- Ca<sub>4</sub>MgTe<sub>5</sub> (R-3m): r2SCAN+rVV10 E<sub>f</sub> -1.7 eV per atom
- Nb<sub>2</sub>O<sub>3</sub> (P-1): r²SCAN E<sub>f</sub> -2.5 eV per atom
- Re<sub>3</sub>Pt<sub>4</sub> (P6<sub>3</sub>/m), (11-20) facet: r²SCAN surface energy γ 2.6 J/m2
- InGaO<sub>3</sub> (Pna2<sub>1</sub>): HSE06 HSE06 Fermi surface complexity factor for electrons 1, smallest principal electron effective mass (HSE06) 0.24 m0, effective mass m* of electrons along the axis of largest mass from the HSE06 hybrid functional 0.25 m0, minimum vertical separation between the two lowest conduction bands near the CBM (HSE06) 2.47 eV, assured HSE06 conduction-band complexity factor 1, assured conduction-band density of states effective mass at the HSE06 level 0.24 m0
- Pd3B (Cmcm), (001) surface: r²SCAN surface energy γ 1.2 J/m2
- NaY<sub>3</sub>Sc<sub>4</sub>Si<sub>3</sub>Te (P4/nmm): r²SCAN K<sub>0</sub> 61 GPa
- SiC (Ima2): HSE06 calculated E<sub>g</sub> 2.6 eV [experiment: SiC (phase not stated): band gap 3.0 eV (298 K)]
- CsSmS<sub>2</sub> (P6<sub>3</sub>/mmc): r²SCAN mass density 4.73 g/cm3, formation energy with respect to competing phases -158 meV per atom